DFT results

When ZnCdMg2O4 (Pm) is calculated with DFT-PBEsol, the mean distance from O to its 4 nearest neighbours is 2.035 Å.

We ran BLYP on the (0 0 1) surface plane of rock-salt MgS (7.8 Å thick film) and found that its ionization energy is 5.14 eV.

When a neutral Mo vacancy in TiMoRh3Co3 (P4mm) (32-atom cell) is calculated with DFT-r2SCAN (remark: doubtful), the net spin moment of the cell is 16.56 μB and the largest spin moment on one atom is 1.707 μB.

We ran DFT-PBEsol on the (11-20) surface plane of TaTiCN (R3m) (7.7 Å thick film) and found that its work function is 3.67 eV.

We ran DFT-PBEsol on a (111)-oriented film of Fe (ca. 12 Å thick, outermost iron exchanged for molybdenum) (remark: doubtful) and found that its net moment is 1.69 μB/atom.

We ran r²SCAN+rVV10 on Cu4OSe (P-43m) (remark: doubtful: the cell is unstable against strain in DFT) and found that its elastic constant C11 is 93.11 GPa, its elastic constant C12 is 86.77 GPa and its elastic constant C44 is -1.93 GPa.

When Cu substituting for Cd in CdZnSeTe (R3m) (1 in 7) is calculated with SevenNet-0 (machine-learned potential), the substitution energy is 0.97 eV.

We ran DFT (LDA) on the (11-20) surface plane of ordered Sr0.5Ca0.5Br2 (R-3m) (5.2 Å thick film) and found that its electron affinity is 1.75 eV.

When a sheet of CrPS4 (C2/m) (1 layer) is calculated with rev-vdW-DF2, the mean distance to the nearest neighbour is 2.114 Å, the height between the outermost atoms is 3.677 Å, the lattice constant a is 7.207 Å and the lattice constant b is 10.85 Å.

When a Sb-for-Pb substitution (SbPb) (next to 1 Se and 5 Te) in ordered PbSe0.2Te0.8 (I4/mmm) (10% Sb-doped) is calculated with PBE0, the calculated widest gap near the Fermi level is 0.677 eV and the calculated gap between filled and empty levels is 0.000 eV.

When the (0 0 1) surface plane of NaCl-type LaSb (16.4 Å thick film) is calculated with DFT-PBE, the work function is 3.83 eV.

When an ultrathin sheet of Sb2Se2Te (R3m) (1L) is calculated with DFT (LDA) (remark: doubtful), the electron affinity is 4.51 eV.

We ran DFT-PBE on the (1 0 0) surface plane of ordered NiGe0.5Si0.5 (Pmn21) (10.2 Å thick film) and found that its work function is 4.68 eV.

When the (11-20) surface of MnCo (P-6m2) (8.5 Å film) is calculated with DFT-PBEsol (remark: doubtful), the work function is 4.48 eV.

When ZrHf3CN (Amm2) is calculated with PET-OMat-S (machine-learned potential), the shear modulus (Hill average) is 98.12 GPa, the Young's modulus (Hill average) is 247.9 GPa, the Poisson's ratio (Hill average) is 0.264, the longitudinal speed of sound in a polycrystal is 5.220 km/s, the transverse speed of sound in a polycrystal is 2.958 km/s and the elastic Debye temperature is 387.7 K.

When a neutral In interstitial (In_i) in AlGa2InSb4 (R3m) (32-atom supercell, elemental reference states) is calculated with PBE+D3 (remark: doubtful: it includes the strain energy of another functional's geometry), the defect formation energy is 1.90 eV.